Simulation summary

With r²SCAN+rVV10, we obtain for the reaction O-H* + Mo(PhEt)2 → O-Mo(PhEt)(PhEt·H)* (Mo(PhEt)2 = bis(ethylbenzene)molybdenum) on methylated a-SiO2 representing SiOCH, with surface densities of 2.8 nm⁻² for Si-CH3 and 1.4 nm⁻² for OH (1.45 nm² surface unit cell) (remark: this method missed its lab check on barriers; a lower path may exist; one patch of a glass that a learned potential made; the saddle may be that of another motion; the slab may have a lower form) a reaction barrier from the adsorbed state of 1.45 eV and a transition-state energy relative to the separated reactants of 0.55 eV.
With r²SCAN+rVV10, we obtain for the reaction Si-H* + AsH3 → Si-AsH2* + H2 on Si(110) surface with each topmost Si atom capped by one hydrogen atom (1.25 nm² surface unit cell) (remark: this method missed its lab check on barriers) a reaction barrier from the adsorbed state of 2.07 eV and a transition-state energy relative to the separated reactants of 1.92 eV.